compound  space group  functional  formation energy per atom [eV atom⁻¹]  measured
Li2CuAs  P63/mmc  HSE06  -0.6  -
BaBeAsH  P3m1  r2SCAN  -0.8  -
Mg2Fe3CrO8  R-3m  r2SCAN+U  -2.2  -
Li2YCuAs2  P3m1  r2SCAN  -1.0  -
K6HgS4  P63mc  HSEsol  -1.1  -
Ti8O11  C2/m  r2SCAN+U  -3.0  -
LaRhB  P63/mmc  PBE  -0.5  -
Dy2OS2  P21/c  r2SCAN  -3.0  -
Ag4P2O7  Fmm2  r2SCAN  -1.4  Ag4P2O7 (phase not stated): formation enthalpy = -453 kcal/mol (298 K)
Na2AgPO4  I-42m  r2SCAN  -2.0  -
LaLuBi  I4/mmm  r2SCAN+rVV10  -0.8  -
Ba3Mo2O5N2  I4/mmm  r2SCAN  -2.2  -
Tl2TeS3  Pnma  r2SCAN+rVV10  -0.3  -
Ti5Te4  I4/m  PBE  -0.7  -
Hg3AsSeI  P3  r2SCAN+rVV10  -0.2  -
Li5Sn2  R-3m  PBE  -0.4  formation enthalpy = -282 kJ/mol (δ)
RaPt  Fm-3m  r2SCAN  -0.6  -
Li4BaBi2  R-3m  HSEsol  -0.8  -
Rb3NiO2(O2)2  P1  r2SCAN+U  -1.1  -
Th4BC2  I4/mmm  r2SCAN  -0.3  -
Rb2AgTaS4  Fddd  r2SCANh  -1.3  -
SiAsTe3  P2/m  r2SCAN+rVV10  0.0  -
LuZn2  Fd-3m  r2SCAN  -0.4  -
MnOs  Pnma  PBE  0.0  -
RbHg4  Cmmm  r2SCAN  -0.2  -
chromic oxide (Cr2O3)  R32  r2SCAN+U  -2.3  Cr2O3 (eskolaite, R-3c): formation enthalpy = -272.4 kcal/mol (298 K)
CaHgO2  R-3m  PBE  -1.8  -
SrMnCuP2  P3m1  r2SCAN  -0.8  -
Ag2CrF6  C2  r2SCAN+U  -2.0  -
Cs3FeF5  P4/mmm  r2SCAN+U  -2.8  -
CaCuAuGa2  P4/nmm  r2SCAN  -0.5  -
Tl2HfS3  P21/m  r2SCAN+rVV10  -1.2  -